Computed values

crystal	symmetry	functional	lowest zone-center optical phonon frequency (negative if imaginary) [cm^-1]
Fe6Co	C2/m	EAM (force field)	101.0